Computed values

Within DFT-LDA, rutile-phase TiO2 containing 2 Al in place of Ti and 1 vacant O site per 8 formula units (min-energy config. found, (110) film, 50% of full strain to RuO2 lattice, SG Cm, ideal rutile axes, a ≤ b) (remark: not checked against measurements; the film keeps a shear from its dopants' order; undoped rutile TiO2 comes out much too soft; includes local shifts around the defects) is found to have a P_ionic from formal oxidation states of 12.9 μC cm⁻².
Within DFT-LDA, perovskite-type PbTiO3 ((111)-oriented film, -2% biaxial strain, Cm, apc ≤ bpc ≤ cpc) (remark: not checked against measurements; functionals give different space groups; the cell is polar, so this may be a frozen ferroelectric's response; one mode may be slightly unstable) is found to have a P_ionic from formal oxidation states of 40.0 μC cm⁻².